Task: estimate the r2SCAN+U result for KFeGeO4 (space group P321).
Answer: density 3.29 g/cm³ and energy above competing phases 61 meV/atom

Q: What does DFT (r2SCAN) give for Sc3NiPt3 (space group R-3)?
A: The density is 10.93 g/cm³, the energy above competing phases is 72 meV/atom, the cohesive energy is 5.89 eV/atom and the states at Fermi level is 0.48 per eV per atom.

In the lab, Hf3N4 (I-43d) shows a density of 13.06 g/cm³ (cubic (c-Hf3N4)).
Q: What does DFT-PBE give for cubic Hf3N4 (space group I-43d)?
A: The density is 12.86 g/cm³, the energy above competing phases is 75 meV/atom and the cohesive energy is 7.27 eV/atom.

Q: What does DFT (r2SCAN) give for Heusler Rh2CuSn?
A: The density is 11.06 g/cm³, the energy above competing phases is -88 meV/atom, the cohesive energy is 4.88 eV/atom and the states at Fermi level is 0.39 per eV per atom.